Compound & Space group & Case & Theory & Result \\
\hline
silver bismuth selenide (AgBiSe$_2$) & #227 & - & r2SCAN+rVV10 & calculated minimum direct band gap 1.52 eV \\
lanthanum copper oxysulfide (LaCuOS) & #129 & gap: HSE06, wavelength: 589, thickness: 500 & r2SCAN with independent particles and HSE06's gap, where absorption reaches 1 per μm & photon energy at which the absorption coefficient reaches 1 μm⁻¹ 3.01 eV \\